We ran PBEsol ΔSCF on r2SCAN+rVV10 geometries on a surface O atom (bonded to Si, and to Al of the adsorbate; 2.2 Å below the adsorbate-free surface's top heavy atom) beside reacted AlHMe2 (split into C2H6Al (on O) and H (on Si)) on amorphous SiO2 with 4.1 OH per nm² (coverage 0.69 per nm²) (remark: its lab check passed, but had no case like this; one small patch, and a learned potential made the glass; the surface is metastable, as it has a lower form; other products may be lower) and found that its O 1s XPS peak position on a binding-energy scale zeroed at the adsorbate-free surface's vacuum level and calibrated with one measured line is 536.81 eV and its EB(O 1s) − EB(substrate O 1s) is -1.35 eV.